Simulation summary

AgGaS4Zn2 (space group I-42m) by r²SCAN → maximum longitudinal piezoelectric stress coefficient 0.16 C/m², longitudinal d_max 2.1 pC/N, maximum shear piezoelectric coefficient d 4.3 pC/N, magnitude of the hydrostatic piezoelectric coefficient dh 0.0 pC/N, maximum g33 over all directions 26.6 mV m/N, maximum thickness-mode electromechanical coupling coefficient k_t² 0.3 %
HgSe2Zn (space group P-4m2) by r2SCAN+rVV10 and r2SCAN → maximum longitudinal piezoelectric stress coefficient 0.47 C/m², longitudinal d_max 9.2 pC/N, maximum shear piezoelectric coefficient d 20.5 pC/N, magnitude of the hydrostatic piezoelectric coefficient dh 0.0 pC/N, maximum g33 over all directions 57.5 mV m/N, maximum e31,f of a clamped film 0.55 C/m²
CdMgTe2 (space group P3m1) by r2SCAN+rVV10 and r2SCAN → maximum longitudinal piezoelectric stress coefficient 0.20 C/m², longitudinal d_max 5.3 pC/N, maximum shear piezoelectric coefficient d 8.6 pC/N, magnitude of the hydrostatic piezoelectric coefficient dh 0.3 pC/N, maximum g33 over all directions 66.5 mV m/N, maximum thickness-mode electromechanical coupling coefficient k_t² 0.7 %
Li8Nb7O24Ta (space group R3) by r²SCAN → maximum longitudinal piezoelectric stress coefficient 4.70 C/m², longitudinal d_max 37.8 pC/N, maximum shear piezoelectric coefficient d 75.4 pC/N, magnitude of the hydrostatic piezoelectric coefficient dh 6.3 pC/N, maximum g33 over all directions 69.8 mV m/N, maximum thickness-mode electromechanical coupling coefficient k_t² 26.5 %
Sc2TiVO6 (space group R3) by r2SCAN+U and HSE06 → maximum longitudinal piezoelectric stress coefficient 1.09 C/m², longitudinal d_max 4.8 pC/N, maximum shear piezoelectric coefficient d 4.3 pC/N, magnitude of the hydrostatic piezoelectric coefficient dh 3.5 pC/N, maximum g33 over all directions 26.7 mV m/N, maximum thickness-mode electromechanical coupling coefficient k_t² 2.6 %
cubic caesium perchlorate (space group F-43m) by r²SCAN → maximum longitudinal piezoelectric stress coefficient 0.04 C/m², longitudinal d_max 4.0 pC/N, maximum shear piezoelectric coefficient d 6.9 pC/N, magnitude of the hydrostatic piezoelectric coefficient dh 0.0 pC/N, maximum g33 over all directions 97.0 mV m/N, maximum thickness-mode electromechanical coupling coefficient k_t² 0.2 %
AgAsS3Zn (space group Cc) by r²SCAN → maximum longitudinal piezoelectric stress coefficient 0.42 C/m², longitudinal d_max 8.0 pC/N, maximum shear piezoelectric coefficient d 12.6 pC/N, magnitude of the hydrostatic piezoelectric coefficient dh 7.4 pC/N, maximum g33 over all directions 88.1 mV m/N, maximum thickness-mode electromechanical coupling coefficient k_t² 3.2 %
Cd2STe (space group P3m1) by r2SCAN+rVV10 and r2SCAN → maximum longitudinal piezoelectric stress coefficient 0.38 C/m², longitudinal d_max 8.8 pC/N, maximum shear piezoelectric coefficient d 16.4 pC/N, magnitude of the hydrostatic piezoelectric coefficient dh 0.9 pC/N, maximum g33 over all directions 95.7 mV m/N, maximum thickness-mode electromechanical coupling coefficient k_t² 1.9 %
NiMnTi2O6 (space group R3) by r2SCAN+U and HSE06 → maximum longitudinal piezoelectric stress coefficient 0.32 C/m², longitudinal d_max 1.9 pC/N, maximum shear piezoelectric coefficient d 3.5 pC/N, magnitude of the hydrostatic piezoelectric coefficient dh 0.5 pC/N, maximum g33 over all directions 13.4 mV m/N, maximum thickness-mode electromechanical coupling coefficient k_t² 0.3 %
AgAsHgS3 (space group Cc) by r²SCAN → maximum longitudinal piezoelectric stress coefficient 0.49 C/m², longitudinal d_max 14.4 pC/N, maximum shear piezoelectric coefficient d 32.4 pC/N, magnitude of the hydrostatic piezoelectric coefficient dh 4.0 pC/N, maximum g33 over all directions 71.7 mV m/N, maximum thickness-mode electromechanical coupling coefficient k_t² 2.1 %
MgO24Pt3S6 (space group R3) by r2SCAN and HSE06 → maximum longitudinal piezoelectric stress coefficient 0.26 C/m², longitudinal d_max 5.3 pC/N, maximum shear piezoelectric coefficient d 6.2 pC/N, magnitude of the hydrostatic piezoelectric coefficient dh 2.5 pC/N, maximum g33 over all directions 84.2 mV m/N, maximum thickness-mode electromechanical coupling coefficient k_t² 1.6 %
TbInO3 (space group P63cm) by r²SCAN → maximum longitudinal piezoelectric stress coefficient 0.01 C/m², longitudinal d_max 0.2 pC/N, maximum shear piezoelectric coefficient d 0.3 pC/N, magnitude of the hydrostatic piezoelectric coefficient dh 0.2 pC/N, maximum g33 over all directions 1.9 mV m/N, maximum thickness-mode electromechanical coupling coefficient k_t² 0.0 %
Cr2FeS3Se (space group Cm) by r2SCAN+U and HSE06 → maximum longitudinal piezoelectric stress coefficient 0.09 C/m², longitudinal d_max 1.7 pC/N, maximum shear piezoelectric coefficient d 5.3 pC/N, magnitude of the hydrostatic piezoelectric coefficient dh 0.5 pC/N, maximum g33 over all directions 13.2 mV m/N, maximum thickness-mode electromechanical coupling coefficient k_t² 0.1 %
brownmillerite-type Ca2Cr2O5 by r2SCAN+U and HSE06 → maximum longitudinal piezoelectric stress coefficient 0.39 C/m², longitudinal d_max 2.8 pC/N, maximum shear piezoelectric coefficient d 5.5 pC/N, magnitude of the hydrostatic piezoelectric coefficient dh 1.1 pC/N, maximum g33 over all directions 20.5 mV m/N, maximum thickness-mode electromechanical coupling coefficient k_t² 0.6 %
MnNa6S4 (space group P63mc) by r2SCAN and HSE06 → maximum longitudinal piezoelectric stress coefficient 0.35 C/m², longitudinal d_max 9.7 pC/N, maximum shear piezoelectric coefficient d 12.6 pC/N, magnitude of the hydrostatic piezoelectric coefficient dh 1.8 pC/N, maximum g33 over all directions 130 mV m/N, maximum thickness-mode electromechanical coupling coefficient k_t² 3.3 %
AgBaF6Pd (space group P1) by r2SCAN and HSE06 → maximum longitudinal piezoelectric stress coefficient 0.28 C/m², longitudinal d_max 5.5 pC/N, maximum shear piezoelectric coefficient d 11.4 pC/N, magnitude of the hydrostatic piezoelectric coefficient dh 3.5 pC/N, maximum g33 over all directions 68.3 mV m/N, maximum thickness-mode electromechanical coupling coefficient k_t² 1.0 %
Cu4HfSe4 (space group I-42m) by r²SCAN → maximum longitudinal piezoelectric stress coefficient 0.04 C/m², longitudinal d_max 0.5 pC/N, maximum shear piezoelectric coefficient d 2.4 pC/N, magnitude of the hydrostatic piezoelectric coefficient dh 0.0 pC/N, maximum g33 over all directions 5.9 mV m/N, maximum thickness-mode electromechanical coupling coefficient k_t² 0.0 %
B2Be2CaFNaO6 (space group Cc) by r²SCAN → maximum longitudinal piezoelectric stress coefficient 0.23 C/m², longitudinal d_max 4.2 pC/N, maximum shear piezoelectric coefficient d 8.0 pC/N, magnitude of the hydrostatic piezoelectric coefficient dh 0.3 pC/N, maximum g33 over all directions 55.7 mV m/N, maximum thickness-mode electromechanical coupling coefficient k_t² 0.5 %
wurtz-kesterite Li2S4SnZn by r²SCAN → maximum longitudinal piezoelectric stress coefficient 0.28 C/m², longitudinal d_max 5.3 pC/N, maximum shear piezoelectric coefficient d 9.0 pC/N, magnitude of the hydrostatic piezoelectric coefficient dh 0.7 pC/N, maximum g33 over all directions 75.6 mV m/N, maximum thickness-mode electromechanical coupling coefficient k_t² 1.5 %
O8PbZr3 (space group I-42m) by r²SCAN → maximum longitudinal piezoelectric stress coefficient 2.79 C/m², magnitude of the hydrostatic piezoelectric coefficient dh 0.0 pC/N, maximum g33 over all directions 98.9 mV m/N, maximum thickness-mode electromechanical coupling coefficient k_t² 6.1 %
Cd3MgSe4 (space group P-43m) by r2SCAN+rVV10 and r2SCAN → maximum longitudinal piezoelectric stress coefficient 0.26 C/m², longitudinal d_max 5.9 pC/N, maximum shear piezoelectric coefficient d 10.2 pC/N, magnitude of the hydrostatic piezoelectric coefficient dh 0.0 pC/N, maximum g33 over all directions 73.0 mV m/N, maximum thickness-mode electromechanical coupling coefficient k_t² 1.1 %
In2Te5(I) (space group Cc) by r2SCAN+rVV10 and r2SCAN → maximum longitudinal piezoelectric stress coefficient 2.33 C/m², longitudinal d_max 82.9 pC/N, maximum shear piezoelectric coefficient d 142 pC/N, magnitude of the hydrostatic piezoelectric coefficient dh 24.7 pC/N, maximum g33 over all directions 110 mV m/N, maximum thickness-mode electromechanical coupling coefficient k_t² 17.2 %
MnScO3 (space group P63cm) by r2SCAN+U and HSE06 → maximum longitudinal piezoelectric stress coefficient 0.30 C/m², longitudinal d_max 1.3 pC/N, maximum shear piezoelectric coefficient d 3.1 pC/N, magnitude of the hydrostatic piezoelectric coefficient dh 0.5 pC/N, maximum g33 over all directions 9.2 mV m/N, maximum thickness-mode electromechanical coupling coefficient k_t² 0.2 %
MnMoO6Ta (space group P42nm) by r2SCAN+U and HSE06 → maximum longitudinal piezoelectric stress coefficient 0.59 C/m², longitudinal d_max 4.2 pC/N, maximum shear piezoelectric coefficient d 11.0 pC/N, magnitude of the hydrostatic piezoelectric coefficient dh 1.5 pC/N, maximum g33 over all directions 12.6 mV m/N, maximum thickness-mode electromechanical coupling coefficient k_t² 0.3 %